Compound & Case & Method & Remark & Shortest central atom–ligand distance d(Nb–F) [Å] & Maximum Nb–F distance (central atom to ligand) [Å] & Internuclear separation R(Nb–O) [Å] & θ_min(F–Nb–F) [deg] & Maximum F-Nb-F angle [deg] & Smallest F–Nb–O bond angle [deg] \\
\hline
gaseous NbF4(OiPr)⁺ & doublet, cation of: tetrafluoro(isopropoxo)niobium & ωB97X-D3(BJ) & the ion is at best metastable & 1.803 & 1.816 & 2.122 & 94 & 122 & 82 \\